{"compound": "Mo₃W₂Ta₄", "space_group": "P-3m1, #164", "method": "PET-OMAD-S (machine-learned potential)", "elastic constant C44 [GPa]": 84.70, "Poisson's ratio (Hill average)": 0.350, "longitudinal speed of sound in a polycrystal [km/s]": 4.605, "transverse speed of sound in a polycrystal [km/s]": 2.210, "elastic Debye temperature [K]": 291.6}
{"compound": "PdNiSrGe", "space_group": "P-6m2, #187", "method": "SevenNet-0 (machine-learned potential)", "elastic constant C44 [GPa]": 13.28, "Poisson's ratio (Hill average)": 0.337, "longitudinal speed of sound in a polycrystal [km/s]": 3.819, "transverse speed of sound in a polycrystal [km/s]": 1.892, "elastic Debye temperature [K]": 229.8}
{"compound": "TiCr₂NiO₆", "space_group": "R3, #146", "method": "rigid-ion Morse (force field)", "elastic constant C44 [GPa]": 105.1, "Poisson's ratio (Hill average)": 0.284, "longitudinal speed of sound in a polycrystal [km/s]": 8.368, "transverse speed of sound in a polycrystal [km/s]": 4.595, "elastic Debye temperature [K]": 706.8}
{"compound": "PtCo4Ni3", "space_group": "P3m1", "method": "PET-OMat-S (machine-learned potential)", "elastic constant C44 [GPa]": 70.12, "Poisson's ratio (Hill average)": 0.304, "longitudinal speed of sound in a polycrystal [km/s]": 5.492, "transverse speed of sound in a polycrystal [km/s]": 2.914, "elastic Debye temperature [K]": 427.6}
{"compound": "IrLaSbO₆", "space_group": "P312, #149", "method": "MACE-MPA-0 (machine-learned potential)", "elastic constant C44 [GPa]": 47.89, "Poisson's ratio (Hill average)": 0.350, "longitudinal speed of sound in a polycrystal [km/s]": 5.124, "transverse speed of sound in a polycrystal [km/s]": 2.459, "elastic Debye temperature [K]": 340.1}
{"compound": "ScHfSb", "space_group": "P4/nmm", "method": "PET-OMAD-S (machine-learned potential)", "elastic constant C44 [GPa]": 32.03, "Poisson's ratio (Hill average)": 0.351, "longitudinal speed of sound in a polycrystal [km/s]": 3.847, "transverse speed of sound in a polycrystal [km/s]": 1.841, "elastic Debye temperature [K]": 219.4}
{"compound": "CsRbHg2SbP", "space_group": "P-3m1", "method": "AM05", "elastic constant C44 [GPa]": 12.71, "Poisson's ratio (Hill average)": 0.253, "longitudinal speed of sound in a polycrystal [km/s]": 2.825, "transverse speed of sound in a polycrystal [km/s]": 1.624, "elastic Debye temperature [K]": 165.1}
{"compound": "TaGeNi12Ga2", "space_group": "I4/mmm", "method": "MACE-MPA-0 (machine-learned potential)", "elastic constant C44 [GPa]": 120.1, "Poisson's ratio (Hill average)": 0.303, "longitudinal speed of sound in a polycrystal [km/s]": 5.569, "transverse speed of sound in a polycrystal [km/s]": 2.959, "elastic Debye temperature [K]": 433.8}